formula & case & theory & remark & ΔH_298 with respect to the isolated reactants [kJ/mol] \\
\hline
product complex of the gas-phase ligand exchange Sn(N(CH3)2)4 + AlH3 → SnH(N(CH3)2)3 + AlH2(N(CH3)2) & in the singlet electronic state & PBE0-D3(BJ)//ωB97X-D3(BJ) & not checked against measurements & -242.6 \\